compound, symmetry, system, method, calculated band gap [eV], observed
hexagonal intermetallic Ti2PtCuAl2, "P-6m2, #187", -, DFT-PBEsol, 0.00, -
tetragonal intermetallic Ti2ZnAl(110) surface, "P4/mmm, #123", 7.9 Å film, hybrid DFT (HSE06), 0.00, -
V3Al, Cmmm, -, WC, 0.00, "V3Al (A15, Pm-3n): band gap = 0 eV (a metal, no gap)"
rhombohedral intermetallic Ti3Mo2, "R-3m, #166", -, WC, 0.00, -